Calculated properties

Q: What does HSE06 give for tetragonal HfPd6In in No. 123?
A: The lowest optical phonon at the zone centre (negative if imaginary) is 92.04 cm⁻¹.

Task: estimate the PBEsol result for tetragonal Ti2TaN3 in No. 139.
Answer: density of states within about 0.2 eV of the Fermi level 0.419 states/eV per atom, shear modulus (Hill average) 185.7 GPa, Young's modulus (Hill average) 466.1 GPa, elastic constant C11 554.0 GPa, elastic constant C12 264.3 GPa and elastic constant C13 131.6 GPa

Task: estimate the GFN1-xTB (tight binding) result for hexagonal-diamond Ge in P63/mmc (+4.5% shear strain between [0001] and [11-20]).
Answer: lowest optical phonon at the zone centre (negative if imaginary) 48.38 cm⁻¹

Q: What does r2SCAN give for monoclinic Y4GePTe2 in No. 10?
A: The formation energy is -1.64 eV/atom.

Q: What does PBEsol give for cubic Ba2ZrTaO6 in No. 225?
A: The Poisson's ratio (Hill average) is 0.280, the longitudinal speed of sound in a polycrystal is 6.295 km/s, the transverse speed of sound in a polycrystal is 3.482 km/s and the elastic Debye temperature is 478.5 K.

Task: estimate the BEEF-vdW result for cubic TiAuAl in No. 216 (remark: doubtful).
Answer: hole mass (harmonic mean over directions) 1.862 m_e

Q: What does SevenNet-0 (machine-learned potential) give for monoclinic InAl2NP2 in No. 8?
A: The bulk modulus is 93 GPa.

Q: What does HSE06 give for rhombohedral LaPd2Si in No. 166 (keeping the LaPd2Ga lattice) (remark: without LO-TO splitting)?
A: The highest zone-center phonon frequency is 235 cm-1.

Q: What does PBEsol give for rhombohedral SrIrNiZn in No. 160?
A: The bulk modulus is 83 GPa.

Q: What does PBEsol give for Au4In7Sb in P-43m?
A: The formation energy is -0.22 eV/atom.

Q: What does WC give for V2Al3 in P-1?
A: The density of states within about 0.4 eV of the Fermi level is 0.488 states/eV per atom.

Q: What does PBEsol give for orthorhombic Ga3Al2AsSb4 in No. 44 (uniaxial [010] strain of -1.5%) (remark: without LO-TO splitting)?
A: The highest zone-center phonon frequency is 343 cm-1.

Task: estimate the PBEsol result for SrPtSn3 in Fmm2.
Answer: density of states within about 0.4 eV of the Fermi level 0.331 states/eV per atom and highest zone-centre vibration of the computed cell 197.8 cm⁻¹

Q: What does r2SCAN give for orthorhombic Co2RhNi3Mg6 in No. 71 (-2% (001) biaxial strain) (remark: without LO-TO splitting)?
A: The highest zone-center phonon frequency is 367 cm-1.

Task: estimate the HSE06 result for rhombohedral SiZrCN in No. 160.
Answer: formation energy -0.43 eV/atom

Task: estimate the PBEsol result for cubic Hf2LiGa in No. 225.
Answer: phonon-limited resistivity at 300 K 26.3 μΩ cm